First-principles data

reaction MoHCp(CO)3(g) → Mo(s) + 1/2 C2H4(g) + 2 C2H2(g) + 3 CO(g) by optB88-vdW//rev-vdW-DF2 (remark: this method missed its lab check, putting depositions too far uphill) → ΔE_rxn (electronic) 6.86 eV, ΔrG at 200 °C, pi = 1 bar for every gas 3.23 eV, ΔrG at 300 °C, pi = 1 bar for every gas 2.53 eV, ΔrG at 400 °C, pi = 1 bar for every gas 1.84 eV